DFT results

Task: estimate the HSE06 result for Ca2Mg10Al3Ga [C2].
Answer: DOS near EF (about ±0.4 eV) 0.300 states/eV per atom

Q: What does PBEsol give for the Hf_Zr defect (8-fold site) in Zr5Pb3 [P63/mcm] (5% Hf)?
A: The DOS near EF (about ±0.4 eV) is 0.709 states/eV per atom.

Q: What does r2SCAN give for the Mn_Co defect (site 1 of 2) in Sr2Co2O5 [Cm] (1 in 8) (remark: doubtful)?
A: The ΔE_sub is -2.86 eV.

Q: What does PBEsol give for L12 TiCo3 [Pm-3m]?
A: The magnetic moment is 0.57 μ_B/atom.

Task: estimate the MACE-MPA-0 (machine-learned potential) result for the (10-10) surface of Na3Ba3PBi2 [P-62m] (7.2 Å film).
Answer: surface energy γ 0.52 J m⁻²

Q: What does PET-OMat-S (machine-learned potential) give for the (001) surface plane of VRh2 [Pnma] (15.3 Å film)?
A: The surface energy γ is 2.23 J m⁻².

Task: estimate the r2SCAN+rVV10+SOC result for the Au_Rh defect in V7Rh [Im-3m] (1 in 4).
Answer: ΔE_sub 1.06 eV

Q: What does r2SCAN+SOC give for the Nb_Ti defect (14-fold site) in Ti2Sn [P63/mmc] (1 in 24)?
A: The DOS near EF (about ±0.4 eV) is 0.801 states/eV per atom.